Simulation summary

Task: estimate the DFT-r2SCAN result for ThNCl (space group P4/nmm, tetragonal).
Answer: formation energy -2.4 eV/atom